DFT results

r2SCAN-D4//ωB97X-D3(BJ) predicts that gaseous GeH(GeH3) (name: (germyl)hydridogermanium) (remark: not checked against measurements) has an IE_ad of 8.14 eV, an EA (vertical) of 1.66 eV, an electron affinity (adiabatic) of 1.80 eV and a vertical detachment energy of the anion of 1.84 eV.
B2GP-PLYP-D3(BJ)//ωB97X-D3(BJ) gives gaseous Ni(O2CH)2 (name: bis(formato)nickel) (remark: not checked against measurements; a ground state's spin is unsure; spin-contaminated) an IE_ad of 9.90 eV.
r2SCAN-D4//ωB97X-D3(BJ) predicts that gaseous ZnMe(CF3) (name: methyl(trifluoromethyl)zinc) (remark: not checked against measurements) has an IE_ad of 9.43 eV, an electron affinity (adiabatic) of 0.23 eV and a vertical detachment energy of the anion of 1.23 eV.
PBE0-D3(BJ)//ωB97X-D3(BJ) gives gaseous GaMe2(NMe2) (name: (dimethylamido)dimethylgallium) (remark: not checked against measurements) an IE_ad of 7.29 eV.
ωB97M-V//ωB97X-D3(BJ) gives gaseous LaI2 (name: lanthanum diiodide) (remark: not checked against measurements) an IE_ad of 5.90 eV and an electron affinity (adiabatic) of 1.61 eV.
ωB97M-V//ωB97X-D3(BJ) gives gaseous HBr (name: hydrogen bromide) (remark: not checked against measurements) an IE_ad of 11.46 eV.
ωB97M-V//ωB97X-D3(BJ) predicts that gaseous Ni(CO)(NMe3) (name: carbonyl(trimethylamine)nickel) (remark: not checked against measurements) has an IE_ad of 5.90 eV.
r2SCAN-D4//ωB97X-D3(BJ) predicts that gaseous CHFClI (name: chlorofluoroiodomethane) has an IE_ad of 9.67 eV.
CCSD(T)//ωB97X-D3(BJ) gives gaseous ZnEtF (name: ethylfluorozinc) (remark: not checked against measurements) an IE_ad of 9.87 eV.
ωB97M-V//ωB97X-D3(BJ) gives gaseous C2H3Cl4Si2 (SMILES Cl[Si]1(Cl)[CH][Si](Cl)(Cl)C1) (remark: not checked against measurements) an adiabatic ionization energy (rearranged cation) of 8.38 eV.
r2SCAN-D4//ωB97X-D3(BJ) gives gaseous BMe2(NSi2H6) (name: (disilylamino)dimethylborane) (remark: not checked against measurements) an IE_ad of 8.60 eV.
ωB97M-V//ωB97X-D3(BJ) predicts that gaseous IrI (name: iridium monoiodide) (remark: not checked against measurements; includes a large, rough spin-orbit shift; the ion may have a lower form) has an IE_ad of 8.65 eV.
r2SCAN-D4//ωB97X-D3(BJ) predicts that gaseous CuCl2 (name: copper dichloride) (remark: not checked against measurements) has an adiabatic ionization energy (rearranged cation) of 11.31 eV.
B2GP-PLYP-D3(BJ)//ωB97X-D3(BJ) predicts that gaseous CoOCl2 (name: dichlorooxocobalt) (remark: not checked against measurements) has an adiabatic ionization energy (rearranged cation) of 9.79 eV, an EA (vertical) of 4.52 eV and a vertical detachment energy of the anion of 5.64 eV.
CCSD(T)//ωB97X-D3(BJ) gives gaseous GeHF2Cl (name: chlorodifluorogermane) (remark: not checked against measurements) an IE_ad of 12.06 eV, an electron affinity (adiabatic) of 0.85 eV and a vertical detachment energy of the anion of 3.12 eV.
ωB97M-V//ωB97X-D3(BJ) gives gaseous HfCl3(OH2) (name: aquatrichlorohafnium) (remark: not checked against measurements) an IE_ad of 6.09 eV.
PBE0-D3(BJ)//ωB97X-D3(BJ) gives gaseous ClCO (name: chloroformyl radical) an IE_ad of 8.43 eV.
ωB97M-V//ωB97X-D3(BJ) predicts that gaseous ZrF3 (name: zirconium trifluoride) (remark: not checked against measurements) has an IE_ad of 7.88 eV, an EA (vertical) of 0.96 eV, an electron affinity (adiabatic) of 1.01 eV and a vertical detachment energy of the anion of 1.06 eV.
r2SCAN-D4//ωB97X-D3(BJ) predicts that gaseous CoCp(C2H4)2 (name: (cyclopentadienyl)bis(ethylene)cobalt) (remark: not checked against measurements; the double hybrid and the other functionals disagree) has an IE_ad of 6.64 eV, an electron affinity (adiabatic) of 0.29 eV and a vertical detachment energy of the anion of 0.80 eV.
ωB97M-V//ωB97X-D3(BJ) gives gaseous CH3C(O)CF2 (remark: not checked against measurements) an IE_ad of 8.66 eV.
r2SCAN-D4//ωB97X-D3(BJ) gives gaseous NEtMe2 (name: ethyldimethylamine) an IE_ad of 7.33 eV.
B2GP-PLYP-D3(BJ)//ωB97X-D3(BJ) predicts that gaseous [MgF2]2 (name: magnesium difluoride dimer) (remark: not checked against measurements) has an IE_ad of 12.21 eV, an EA (vertical) of 0.54 eV, an adiabatic electron affinity (anion optimises to a rearranged structure) of 1.36 eV and a vertical photodetachment energy of the anion in its rearranged form of 2.40 eV.
ωB97M-V//ωB97X-D3(BJ) gives gaseous ZrCl3(C2H4) (name: trichloro(ethylene)zirconium) (remark: not checked against measurements) an IE_ad of 7.18 eV.
B2GP-PLYP-D3(BJ)//ωB97X-D3(BJ) gives gaseous CuO2 (name: copper dioxide) (remark: not checked against measurements; a ground state's spin is unsure) an adiabatic ionization energy (rearranged cation) of 9.72 eV.